Simulation summary

| Compound | Symmetry | Theory | Result |
|---|---|---|---|
| Cl1 Cr1 S1 | R3m, #160 | r2SCAN+rVV10 | nearest neighbours (Cr–S) 2.33 Å; nearest neighbours (Cr–Cl) 2.47 Å |
| Cs1 Ge1 Pu1 Se3 | P2_1/m, #11 | r2SCAN+rVV10 | nearest neighbours (Ge–Se) 2.44 Å; nearest neighbours (Pu–Se) 2.89 Å; nearest neighbours (Cs–Se) 3.60 Å |
| CrI2·2H2O | C2/m, #12 | r2SCAN+U+rVV10 | nearest neighbours (O–H) 0.98 Å; nearest neighbours (Cr–O) 2.02 Å; nearest neighbours (H–I) 2.53 Å |
| intermetallic Co2Rh7 | P-31m, #162 | DFT-r2SCAN | nearest neighbours (Co–Rh) 2.62 Å; nearest neighbours (Rh–Rh) 2.62 Å |
| Zn2GeF6 | P-31m | DFT-r2SCAN | nearest neighbours (Zn–F) 2.03 Å; nearest neighbours (Ge–F) 2.26 Å |
| Mg3MnCo2 | Fd-3m | DFT-r2SCAN | nearest neighbours (Mn–Co) 2.45 Å; nearest neighbours (Mg–Co) 2.84 Å |
| Mg2AuSn | P4/mmm | DFT-r2SCAN | nearest neighbours (Mg–Au) 2.81 Å; nearest neighbours (Mg–Sn) 3.23 Å |
| intermetallic Sr2AuIn2 | C2/m, #12 | DFT-r2SCAN | nearest neighbours (Au–In) 2.82 Å; nearest neighbours (Sr–Au) 3.35 Å; nearest neighbours (Sr–In) 3.39 Å |
| Ba2CaLaTe4 (barium calcium lanthanum telluride) | P2/m, #10 | r2SCAN+rVV10 | nearest neighbours (Ca–Te) 3.22 Å; nearest neighbours (La–Te) 3.25 Å; nearest neighbours (Ba–Te) 3.44 Å |
| Cs2RbPtO2 (cesium rubidium platinum oxide) | Pnnm, #58 | r2SCAN+rVV10 | nearest neighbours (Pt–O) 1.94 Å; nearest neighbours (Cs–O) 2.86 Å; nearest neighbours (Rb–O) 2.98 Å |
| LiSr2RuN4 (lithium strontium ruthenium nitride) | P2_1/m, #11 | DFT-r2SCAN | nearest neighbours (Ru–N) 1.80 Å; nearest neighbours (Li–N) 1.97 Å; nearest neighbours (Sr–N) 2.60 Å |
| KNaF2 (potassium sodium fluoride) | R-3m, #166 | DFT-r2SCAN | nearest neighbours (Na–F) 2.37 Å; nearest neighbours (K–F) 2.60 Å |
| B6 Cd1 O18 Sn1 Sr6 | R-3, #148 | DFT-r2SCAN | nearest neighbours (B–O) 1.36 Å; nearest neighbours (Sn–O) 2.05 Å; nearest neighbours (Cd–O) 2.34 Å; nearest neighbours (Sr–O) 2.50 Å |
| C9H13EuN4O9 | P-1 | r2SCAN+rVV10 | nearest neighbours (O–H) 0.96 Å; nearest neighbours (C–H) 1.08 Å; nearest neighbours (C–O) 1.26 Å; nearest neighbours (N–N) 1.31 Å; nearest neighbours (C–N) 1.34 Å; nearest neighbours (C–C) 1.39 Å |
| Mg3Ag4Zn2 | C2/m | DFT-r2SCAN | nearest neighbours (Mg–Ag) 2.73 Å; nearest neighbours (Ag–Zn) 2.76 Å |
| F2 O6 S2 Tl1 | P-3, #147 | r2SCAN+rVV10 | nearest neighbours (S–O) 1.45 Å; nearest neighbours (S–F) 1.56 Å; nearest neighbours (Tl–O) 2.48 Å |
| RbBaAlTe3 (rubidium barium aluminum telluride) | Cmcm, #63 | r2SCAN+rVV10 | nearest neighbours (Al–Te) 2.58 Å; nearest neighbours (Ba–Te) 3.45 Å; nearest neighbours (Rb–Te) 3.67 Å |
| Ta2CoB2 | Immm | DFT-r2SCAN | nearest neighbours (B–B) 1.89 Å; nearest neighbours (Co–B) 2.13 Å; nearest neighbours (Ta–B) 2.40 Å |
| K3DyY2Se6 (potassium dysprosium yttrium selenide) | C2/m, #12 | r2SCAN+rVV10 | nearest neighbours (Dy–Se) 2.87 Å; nearest neighbours (Y–Se) 2.88 Å; nearest neighbours (K–Se) 3.27 Å |
| intermetallic Zr5Co2Pd | I4/mcm, #140 | DFT-r2SCAN | nearest neighbours (Zr–Co) 2.61 Å; nearest neighbours (Zr–Pd) 2.81 Å |
| InV2O6 (indium vanadium oxide) | C2, #5 | r2SCAN+U | nearest neighbours (V–O) 1.80 Å; nearest neighbours (In–O) 2.16 Å |
| Li2SrPbO4 (lithium strontium lead oxide) | I-42m, #121 | DFT-r2SCAN | nearest neighbours (Li–O) 2.03 Å; nearest neighbours (Pb–O) 2.08 Å; nearest neighbours (Sr–O) 2.50 Å |
| Ra2AmOsO6 | Fm-3m | DFT-r2SCAN | nearest neighbours (Os–O) 1.98 Å; nearest neighbours (Am–O) 2.29 Å; nearest neighbours (Ra–O) 3.03 Å |
| Cu1 P2 Si1 | I-42d, #122 | DFT-r2SCAN | nearest neighbours (Cu–P) 2.25 Å; nearest neighbours (Si–P) 2.26 Å |